First-principles data

PBEsol on HSE06 geometries predicts that Be on Si's site next to Cl on C's site in 4H-SiC (space group P63mc) (4H polytype, charge 0, spin 1/2, on the hexagonal site of C and the quasi-cubic site of Si, about C1 symmetry, nucleus: Si with 3 C at 1.83 Å, 1 Cl at 2.50 Å and 3 Si at 2.63 to 2.65 Å, with the most spin) has a net unpaired spin inside the atomic Voronoi polyhedron of 0.258 electrons.
PBEsol on HSE06 geometries predicts that In on Hf's site next to N on O's site in monoclinic HfO2 (space group P21/c) (charge +1, spin 1/2, on the O site with 3 Hf at a mean 2.08 Å, about C1 symmetry, nucleus: Hf with 7 O at 2.05 to 2.27 Å, 3.08 Å from the atom with the most spin) has a net unpaired spin inside the atomic Voronoi polyhedron of 0.007 electrons.